With r2SCAN, we obtain for Sr₂ZnGa₅ intermetallic (Cmcm) a zz component of the Zn electric-field-gradient tensor in its principal axis system of 7.77 ×10²¹ V/m², a η of the EFG at Zn of 0.57, a magnitude of C_Q(Zn) of 22.9 MHz and a max. NQR freq. (Zn) of 6.51 MHz.
Calculations on Hg₂TcBr₈ (mercury technetium bromide) (C2/m) with r2SCAN+rVV10 yield a zz component of the Tc electric-field-gradient tensor in its principal axis system of 2.17 ×10²¹ V/m², a η of the EFG at Tc of 0.09, a magnitude of C_Q(Tc) of 6.77 MHz and a max. NQR freq. (Tc) of 1.13 MHz.
With r2SCAN, we obtain for Ti₅Sn₂ intermetallic (C2/m) a zz component of the Sn electric-field-gradient tensor in its principal axis system of 4.34 ×10²¹ V/m² and a η of the EFG at Sn of 0.51.
Calculations on Tl₂Cu₂ZrSe₄ (thallium copper zirconium selenide) (C2/m) with r2SCAN yield a zz component of the Zr electric-field-gradient tensor in its principal axis system of -2.68 ×10²¹ V/m², a η of the EFG at Zr of 0.56, a magnitude of C_Q(Zr) of 11.4 MHz and a max. NQR freq. (Zr) of 3.24 MHz.
With r2SCAN+rVV10, we obtain for Y₃AlSe₆ (yttrium aluminum selenide) (Cmc2₁) a zz component of the Al electric-field-gradient tensor in its principal axis system of 0.88 ×10²¹ V/m², a η of the EFG at Al of 0.82, a magnitude of C_Q(Al) of 3.13 MHz and a max. NQR freq. (Al) of 0.853 MHz.
With r2SCAN+rVV10, we obtain for Cs3La2NpTe6 (C2/m) a zz component of the La electric-field-gradient tensor in its principal axis system of 2.23 ×10²¹ V/m², a η of the EFG at La of 0.13, a magnitude of C_Q(La) of 11.1 MHz and a max. NQR freq. (La) of 2.38 MHz.
With r2SCAN, we obtain for Sr₄Zn₂In intermetallic (R3̄m) a zz component of the Zn electric-field-gradient tensor in its principal axis system of -0.40 ×10²¹ V/m², a η of the EFG at Zn of 0.00, a magnitude of C_Q(Zn) of 1.17 MHz, a max. NQR freq. (Zn) of 0.350 MHz, a zz component of the In electric-field-gradient tensor in its principal axis system of -0.63 ×10²¹ V/m² and a η of the EFG at In of 0.00.
With r2SCAN, we obtain for GaSnO₂F (P4mm) a zz component of the O electric-field-gradient tensor in its principal axis system of 5.11 ×10²¹ V/m², a η of the EFG at O of 0.37, a magnitude of C_Q(O) of 3.16 MHz, a max. NQR freq. (O) of 0.924 MHz, a zz component of the F electric-field-gradient tensor in its principal axis system of 11.0 ×10²¹ V/m² and a η of the EFG at F of 0.00.
With r2SCAN+rVV10, we obtain for C₁₂H₁₆Br₂N₄NiO₄ (P2₁/c) a zz component of the Ni electric-field-gradient tensor in its principal axis system of -6.65 ×10²¹ V/m², a η of the EFG at Ni of 0.97, a magnitude of C_Q(Ni) of 26.0 MHz, a max. NQR freq. (Ni) of 14.9 MHz, a zz component of the Br electric-field-gradient tensor in its principal axis system of -5.67 ×10²¹ V/m² and a η of the EFG at Br of 0.78.
With r2SCAN+rVV10, we obtain for Ag2CuSbTe4 (I-42m) a zz component of the Ag electric-field-gradient tensor in its principal axis system of -2.74 ×10²¹ V/m², a η of the EFG at Ag of 0.00, a zz component of the Cu electric-field-gradient tensor in its principal axis system of 2.10 ×10²¹ V/m², a η of the EFG at Cu of 0.00, a magnitude of C_Q(Cu) of 11.2 MHz and a max. NQR freq. (Cu) of 5.58 MHz.
With r2SCAN, we obtain for ordered Cu₇Ge₀.₅Si₀.₅ (Amm2) a zz component of the Ge electric-field-gradient tensor in its principal axis system of 3.50 ×10²¹ V/m², a η of the EFG at Ge of 0.39, a magnitude of C_Q(Ge) of 16.6 MHz, a max. NQR freq. (Ge) of 2.73 MHz, a zz component of the Si electric-field-gradient tensor in its principal axis system of 1.98 ×10²¹ V/m² and a η of the EFG at Si of 0.36.
With r2SCAN, we obtain for Ac₂O₂(CN₂) (P3̄m1) a zz component of the Ac electric-field-gradient tensor in its principal axis system of 20.3 ×10²¹ V/m², a η of the EFG at Ac of 0.00, a zz component of the C electric-field-gradient tensor in its principal axis system of -4.02 ×10²¹ V/m², a η of the EFG at C of 0.00, a zz component of the O electric-field-gradient tensor in its principal axis system of -0.37 ×10²¹ V/m² and a η of the EFG at O of 0.00.
Calculations on Ti₄Sn₂CN (P3̄m1) with r2SCAN yield a zz component of the Sn electric-field-gradient tensor in its principal axis system of -28.6 ×10²¹ V/m², a η of the EFG at Sn of 0.00, a zz component of the C electric-field-gradient tensor in its principal axis system of 0.13 ×10²¹ V/m², a η of the EFG at C of 0.00, a zz component of the N electric-field-gradient tensor in its principal axis system of -0.35 ×10²¹ V/m² and a η of the EFG at N of 0.00.
Calculations on Sc₂ZrGa₄ intermetallic (Immm) with r2SCAN yield a zz component of the Sc electric-field-gradient tensor in its principal axis system of -0.47 ×10²¹ V/m², a η of the EFG at Sc of 0.30, a magnitude of C_Q(Sc) of 2.51 MHz, a max. NQR freq. (Sc) of 0.533 MHz, a zz component of the Zr electric-field-gradient tensor in its principal axis system of 0.86 ×10²¹ V/m² and a η of the EFG at Zr of 0.59.
With r2SCAN, we obtain for Cu₂CdGeTe₂S₂ (C2) a zz component of the S electric-field-gradient tensor in its principal axis system of 11.2 ×10²¹ V/m², a η of the EFG at S of 0.30, a magnitude of C_Q(S) of 18.8 MHz and a max. NQR freq. (S) of 9.56 MHz.
With r2SCAN, we obtain for Sc₅RhGa₄ intermetallic (P4/mmm) a zz component of the Rh electric-field-gradient tensor in its principal axis system of -2.65 ×10²¹ V/m² and a η of the EFG at Rh of 0.00.